Compound & Space group & Case & Functional & Remark & Result \\
\hline
BCl$_3$ + (CH$_3$)$_3$CNH$_2$ → BCl$_2$NHC(CH$_3$)$_3$ + HCl (gas-phase protonolysis) & - & - & PBE0-D3(BJ)//ωB97X-D3(BJ) & - & 298 K reaction enthalpy -54.9 kJ/mol \\
4H-SiC & P63mc & As on Si's site next to Cl on C's site, 4H polytype, charge +2, Cs symmetry, atom: the defect's Cl, with 3 Si and 1 As as neighbours & r2SCAN & - & on-site IFC along the stiffest principal axis (rest of the lattice fixed) 11.9 eV/Å²; on-site force constant along the intermediate principal axis (all other atoms fixed) 11.7 eV/Å²; self-force constant along the softest principal axis with the rest of the lattice frozen 10.3 eV/Å² \\
α-Al$_2$O$_3$(0001) after hydroxylation, with 5.1 OH/nm² in terminal and 5.1 OH/nm² in bridging positions & - & reacted HNMe2 (turned into C2H8N (with H from the slab, with no bond to the surface)), coverage 0.73 per nm² & r2SCAN on r2SCAN+rVV10 geometries & other products may be lower & adsorbate-induced VL shift vs. the surface before adsorption -1.45 eV \\
Ca-Ge codoped zincblende AlN with 25% and 25% of the cations replaced, respectively & - & stress-free, one quasi-random Al24Ca12Ge12N48 cell & r2SCAN+rVV10 & - & mean Bader charge on Al atoms 2.48 e; mean Bader charge on Ge atoms 1.99 e; mean Bader charge on Ca atoms 1.43 e; mean Bader charge on N atoms -2.09 e \\
Ni on P's site in free-standing monolayer phosphorene & - & - & r2SCAN+rVV10 & depends on the cell's size; such values missed their lab check & donor level (0/+) above E$_v$ -0.29 eV; donor level (0/+) below E$_c$ 1.33 eV; Fermi-level position of the +1/0 charge-state transition, with the vacuum level as zero -5.49 eV \\
gas-phase abstraction Ru(MeCp)2 + OH → Ru(cyclo[C(CH2)CHCHCHCH])(MeCp) + H2O & - & - & transition-state theory with Eckart tunneling on ωB97M-V//ωB97X-D3(BJ) & not checked against measurements; overstated, as the saddle lies below the reactants & log10 k at 100 °C (high-pressure limit, k in cm³ molecule⁻¹ s⁻¹) -12.2; log10 k at 200 °C (high-pressure limit, k in cm³ molecule⁻¹ s⁻¹) -12.3; log10 k at 300 °C (high-pressure limit, k in cm³ molecule⁻¹ s⁻¹) -12.4; log10 k at 400 °C (high-pressure limit, k in cm³ molecule⁻¹ s⁻¹) -12.5 \\
a bilayer of GaSe-type Ga2SSe (Se-Ga-Ga-S from the bottom) on GaSe in AbbA AbbA stacking & - & sites lettered from the bottom, anions in capitals, strained to a common lattice & rev-vdW-DF2 & not checked against measurements & electrostatic potential of the top vacuum region relative to the bottom one -265.4 mV \\
reaction in which HF, acting with the H$_3$O⁺ cation, splits the In–O bond of In(OH)$_2$(H$_2$O)–OSi(OH)$_3$ (a cluster model of indium silicate) in water & - & 3 further explicit waters, etchant at 1 mol/L, its parts already together, a path on which the metal first binds the new group & ωB97M-V/SMD//B3LYP-D4 & this method missed its lab check; includes the metal's uptake of water; the metal may hold too few waters; forms with a further bridge, which can be much lower, were left out & electronic energy of the entrance-channel complex relative to the separated-reactant asymptote -191.2 kJ/mol; electronic energy of TS1 (In–F bond formation) relative to the isolated reactants -174.8 kJ/mol; ΔE$_{elec}$ of Int1 (incoming non-aqua ligand coordinated to the metal, bond not yet cleaved) relative to infinitely separated reactants -200.3 kJ/mol; ΔE(TS2, 2 H transfers) relative to separated reactants -159.4 kJ/mol; second-intermediate electronic energy (bond not yet cleaved, incoming non-water group coordinated to the metal, zero at infinitely separated reactants) -177.8 kJ/mol; electronic energy of the third saddle point (In-O breaking) relative to the separated-reactant limit -156.1 kJ/mol \\
gaseous Zr(NEtMe)2 & - & name: bis(ethylmethylamido)zirconium & binary-encounter-Bethe (BEB) theory on G0W0 levels//ωB97X-D3(BJ) & not checked against measurements; a ground state's spin is unsure; spin-contaminated & maximum total electron-impact ionization cross section 30.4 Å²; electron kinetic energy at the ionisation cross-section peak (E$_{peak}$) 68 eV \\
reaction Ru(CH2CHCHCH2)(PhEt)* → Ru(cyclo[C(CH2CH2)CHCHCHCHCH])(CH2CHCHCH2)* + H* on Ru(10-15) precovered with 5.9 NH per nm² & - & 1.69 nm² cell, PhEt: ethylbenzene & r2SCAN+rVV10//rev-vdW-DF2 & the same calculation in rev-vdW-DF2 missed its lab check on clean surfaces' barriers; the layer rearranges into a higher form than its reference, and a lower one may exist; the barrier may be far too high, as the path may not begin at the reactant's lowest pose; the search may have missed a lower arrangement of the layer & activation energy from the adsorbed reactant 0.88 eV \\
AlN(0001)-2×2, N adatom structure, H-covered & - & neutral B atom on Al's site, 1.00 nm² cell & ωB97M-V//r2SCAN+rVV10 & r2SCAN+rVV10 missed its lab check & ΔE$_{seg}$, 5th atomic layer → covered outermost-layer site (< 0 if favourable) -0.92 eV \\
cubic Y$_2$O$_3$ & Ia$\bar{3}$, #206 & complex formed by a Ge substitutional on Y and a vacancy on the O sublattice, charge +1, on the Y site with 6 O at 2.25 to 2.33 Å, atom: O with 1 Ge at 1.92 Å and 3 Y at 2.34 to 2.41 Å, 1.9 Å from the defect & r2SCAN ΔSCF & such values missed their lab check & O 1s XPS chemical shift relative to the defect-free host 0.57 eV; O 1s BE shift due to initial-state effects, relative to the perfect lattice 0.75 eV; final-state term of the O 1s CLS (referenced to the defect-free bulk) -0.18 eV \\
α-cristobalite SiO2(101) with 4.9 single silanols per nm² & - & band of the Si-O stretch of OH bonded to Si (mixed with the bend of OH bonded to Si; motion of the slab's own bonds; the lower in wavenumber of 2 such; 3 modes per cell) at the reacting site before the step O-SiMe3* + [AlMe2(OiPr)]2 → O-Al2Me3(OiPr)2* + SiMe4 (earlier: SiMe3(NMe2) binds at O-H and loses NMe2 as HNMe2), 1.6 nm² cell & r2SCAN+rVV10 & not checked against measurements & IR intensity per cell with the field normal to the surface 450 km/mol \\
HfO$_2$/N-incorporated SiO$_2$ on (001) silicon & - & model's 3 Hf atoms bonded to five O and one N in the amorphous HfO2 in a stack & PBEsol on HSE06 geometries & atoms' shifts narrowly missed their lab check; one small model of the interface; the frozen core made Hf's shifts 21% too large in test molecules & avg. initial-state Hf 4f CLS vs. mean BE in the a-HfO$_2$ interior -0.09 eV; lowest initial-state shift ΔE$_B$ of the Hf 4f level relative to its mean in the interior of the amorphous HfO$_2$ -0.48 eV; Hf 4f ΔBE_max (initial state, vs. a-HfO$_2$ interior mean) 0.36 eV \\
2H-WSe2 & P63/mmc & O on Se's site next to O on Se's site, 2H polytype, at the measured lattice, charge 0, D3h symmetry & r2SCAN & - & O–W separation averaged over 3 neighbouring W atoms around the defect's other O atom 2.067 Å; ⟨d(O–W)⟩ over 3 W neighbors of one of the defect's two O atoms 2.067 Å; total magnetic moment (spin contribution) 0 μ_B \\
a-Si$_2$N$_2$O with coverages of 1.7 nm⁻² for NH$_2$, 3.4 nm⁻² for OH and 3.4 nm⁻² for NH & - & etch step (*NH)(*O)SiF2 + HCl(g) → (*O)SiClF2···*NH2 (HCl adding across the Si-N back bond; once the site has reacted with 1 HF), at the Si that starts bonded to F at 1.58, F at 1.60, O at 1.62 and N at 1.68 Å, 1.18 nm² cell & r2SCAN+rVV10 & this method missed its lab check on barriers; a higher saddle may lie on the way; a proton is already shared or passed in the adsorbed state; its edge-sharing tetrahedra may be unusually reactive; one patch of a glass that a learned potential made; one site of one small amorphous model; other bonds change too; the saddle covers only a later part of the step; the surface is metastable, as it has a lower form & E$_{act}$ (adsorbed reactants → TS) 0.81 eV \\
amorphous In-Ga-Zn-O (In:Ga:Zn = 5:1:6) & - & O atom (bonded to 1 In and 3 Zn; 3.18 Å from the defect) at an O vacancy with one H 2.5 Å away (charge -1; as H on metal; the missing O was bonded to 3 In; the metals nearest to the vacant site are In at 1.9 Å, In at 2.2 Å, In at 2.4 Å, In at 2.5 Å and Ga at 3.6 Å) & LAK on r2SCAN geometries & such values missed their lab check; a learned potential made the glass; it may ionize in a larger cell; metals trap two of the electrons, and in HSE06 such forms are almost never as stable as charge +1; includes a lasting rearrangement of the glass & ¹⁷O quadrupolar coupling constant C_Q -1.15 MHz \\
an extra O atom in amorphous Ru46W28N26 & - & mean over cells & r2SCAN on a learned potential's geometries & a learned potential made the glass; too high, as those sites weren't relaxed in DFT & median of E$_{site}$ − E$_{min}$ over the other sites 2.23 eV \\
HfZrO4 & Pc & Rh on Hf's site, polar orthorhombic phase, Hf and Zr in alternate (001) planes, charge +1, spin 1, about C1 symmetry, nucleus: O with 1 Rh at 1.96 Å and 2 Zr at 2.06 to 2.21 Å, 1.96 Å from the atom with the most spin & PBEsol on HSE06 geometries & - & ¹⁷O hyperfine coupling (A$_{xx}$ + A$_{yy}$ + A$_{zz}$)/3 -5.71 MHz; anisotropic ¹⁷O hyperfine coupling constant b (A∥ = a + 2b) -4.95 MHz; ¹⁷O quadrupole coupling constant -6.71 MHz; site spin magnetisation (Voronoi-cell integration) 0.055 electrons \\
bixbyite-structure In$_2$O$_3$(111) surface hydroxylated with 3.4 bridge-bonded OH per nm² & - & reaction O-H* + SnCl4 → O-SnCl3* + HCl (first ligand exchange), 1.78 nm² cell & RPBE//r2SCAN+rVV10 & not checked against measurements & adsorption energy of the reactant before it reacts (negative values mean binding) -0.17 eV; overall reaction energy, from separated reactants to separated products 0.67 eV; overall reaction energy at the best site found, separated reactants to separated products 0.26 eV; reaction energy excluding product desorption (separated reactants to adsorbed products) 0.55 eV; desorption energy E$_{des}$ (gaseous product) 0.13 eV \\
H/Si(100)-(2×1) with H-Si-Si-H dimers & - & etch step (*Si)2(*SiH)CH + F2(g) → (*Si)(*SiH)CHF + *SiF (F2 breaking the C-Si back bond; C in place of the reacting Si atom), 1.18 nm² cell & r2SCAN+rVV10 & not checked against measurements & energy change on forming the product from the separated reactants -4.95 eV; reaction energy ΔE at the best site identified (product minus isolated reactants) -5.20 eV \\
the reaction CHCHCHCHCHCH* → CHCHCHCCHCH* + H* on Rh(100) & - & - & harmonic transition-state theory on rev-vdW-DF2 & this method missed its lab check on barriers & decadic logarithm of the forward rate coefficient in s⁻¹ at 200 °C 8.5; decadic logarithm of the forward rate coefficient in s⁻¹ at 300 °C 9.3; decadic logarithm of the forward rate coefficient in s⁻¹ at 400 °C 9.9; 300 °C reverse rate constant per site at unit coverages, log10(k/s⁻¹) 7.6 \\
one nitrogen atom introduced into the amorphous Ta$_{50}$Si$_{20}$N$_{30}$ structure & - & mean over cells, without zero-point energy & r2SCAN & not checked against measurements; exchange with the host's own atoms wasn't searched, and may be easier; for H in metallic glasses such barriers are mostly above the measured ones; a learned potential made the glass & activation energy Q$_p$ for permeation from gaseous N$_2$ on a per-atom basis 0.81 eV \\
amorphous In-Ga-Zn oxide (In:Ga:Zn = 1:4:1) & - & Ga atom (with a share of the trapped electrons; neighbours O at 1.88, 1.95 and 1.95 Å; nearest metal In at 3.01 Å; 1.35 Å from the defect) at an O vacancy (charge 0; the missing O was bonded to 1 In and 2 Ga; nearest metals Ga at 1.3 Å, In at 1.9 Å, Ga at 2.0 Å, Zn at 3.3 Å and Ga at 3.4 Å) & r2SCAN & not checked against measurements; a learned potential made the glass; with the core hole its sign may differ & initial-state Ga 1s binding energy relative to the average for gallium in the defect-free film 0.16 eV; initial-state contribution to the Ga 1s binding energy shift, referenced to the same atom with no defect present 0.07 eV \\
single oxygen adatom supported on monolayer PtSe$_2$ in the 1T phase & - & - & HSE06+D3(BJ)//r2SCAN+rVV10 & not checked against measurements & energy of adsorption from the free atom (negative for stable adsorption) -2.631 eV \\
amorphous In-Ga-Zn-O (In:Ga:Zn = 3:1:2) & - & O atom (bonded to 2 In and 1 Ga; 3.33 Å from the defect) at an O vacancy with one H 2.8 Å away (charge -1; as H on metal; the missing O was bonded to 1 In, 1 Ga and 2 Zn; the metals nearest to the vacant site are Ga at 1.5 Å, In at 1.8 Å, Zn at 2.7 Å, Zn at 2.9 Å and Zn at 3.0 Å) & r2SCAN & not checked against measurements; a learned potential made the glass; it may ionize in a larger cell; metals trap two of the electrons, and in HSE06 such forms are almost never as stable as charge +1; without the cell's charged background, about 0.2 eV higher per unit of positive charge; with the core hole its sign may differ & initial-state O 1s binding energy relative to the average for oxygen in the defect-free film -0.79 eV; initial-state contribution to the O 1s binding energy shift, referenced to the same atom with no defect present -0.50 eV \\
Si$_4$O$_5$N$_2$ with an amorphous structure & - & reaction Si-N + HBr → Si-Br + H-N of one molecule with one Si-N bond, at one 1.73 Å bond picked as typical, with the attacked Si bonded to 2 O and 2 N, and the leaving N to 3 Si at angles of 123° and 125° to the bond & rev-vdW-DF2 on r2SCAN+rVV10 geometries & barely checked against measurements; a learned potential made the glass; probably about 0.2 eV too low, to judge by coupled cluster on molecules; the attacked bond doesn't fully break & relative TS energy ΔE$_{TS}$ (w.r.t. the gas-phase reactant and guest-free glass) 1.48 eV; barrier to reaction from the molecule's energetically most favourable state beside the bond 0.55 eV \\
a shorted capacitor of polar (Pca21) Hf0.5Zr0.5O2 (111) between Rh(111) electrodes & - & 6 cation planes thick, ordered alloy, fcc Rh strained to fit the film, abrupt single-domain model, polarization counted from cubic fluorite, with 1/2 O removed and 1/2 F added for each outermost cation at its top interface, at the bottom electrode & r2SCAN+rVV10 & this method missed its lab check; includes any change in the interface's bonding & change in electron barrier height on polarisation reversal (pointing away from the electrode minus towards it) -0.15 eV; eff. screening length -0.020 Å \\
the aqueous half-reaction [GeCl(OH)4]⁻ + 2 H⁺ + 2 e⁻ ⇌ [GeCl(OH)2]⁻ + 2 H2O & - & - & DLPNO-CCSD(T)/CBS//B3LYP-D4 plus ωB97M-V/SMD solvation with no outer waters & the same calculation in ωB97M-V/SMD missed its lab check; the method's mean absolute error on like measurements is 0.29 V & standard redox potential (vs. SHE) -0.06 V \\
amorphous oxide of In and Ga in the atomic ratio 1:5 & - & O atom (neighbours Ga at 1.82 Å (which has 4 O), Ga at 1.86 Å (4 O), In at 2.23 Å (6 O)), defect-free, quenched sample 3 & r2SCAN & not checked against measurements; a learned potential made the glass & initial-state O 1s binding energy relative to the average for oxygen in the defect-free film 0.17 eV \\
beta-Ga$_2$O$_3$ & - & complex formed by a C substitutional on O and a Ca substitutional on Ga, charge 0, spin 1/2, on the O site with 3 Ga at a mean 1.91 Å and the Ga site with 6 O at a mean 2.00 Å, about C1 symmetry, nucleus: C with 1 O at 1.42 Å, 2 Ga at 1.95 to 2.06 Å and 1 Ca at 2.58 Å, part of the defect and with the most spin & PBEsol on HSE06 geometries & - & ¹³C isotropic hyperfine parameter a$_{iso}$ 72.0 MHz; anisotropic ¹³C HFC A$_{aniso}$ (A∥ = A$_{iso}$ + 2A_aniso) 61.4 MHz; site spin magnetisation (Voronoi-cell integration) 0.655 electrons \\
Zr–O bond cleavage in Zr(OH)$_3$-OZr(OH)$_3$ (a cluster model of ZrO$_2$) by HF$_2$⁻ in aqueous solution & - & 6 further explicit waters, etchant at 1 mol/L, a path on which the metal first binds the new group & PBE0-D3(BJ)/SMD//B3LYP-D4 & this method missed its lab check; includes the metal's uptake of water; the metal may hold too few waters; forms with a further bridge, which can be much lower, were left out & complexation free energy at 25 °C (reactant complex minus separated reactants) -75.6 kJ/mol; Gibbs free energy of the first transition state (Zr-F bond formation) relative to the separated reactants at 25 °C -38.5 kJ/mol; relative Gibbs energy of intermediate 1 (bond intact, new group other than H2O on the metal center, 25 °C, separated reactants = 0) -102.5 kJ/mol; free energy of the second transition state (formation of the Zr–F bond) relative to the isolated reactants at 25 °C -67.5 kJ/mol; relative free energy of the bond-intact second intermediate bearing a new non-aqua ligand on the metal (25 °C, sum of isolated reactants set to zero) -124.9 kJ/mol; Gibbs energy of the third transition state relative to the separated reactants (Zr-O forms and Zr-O breaks, 25 °C) -68.6 kJ/mol \\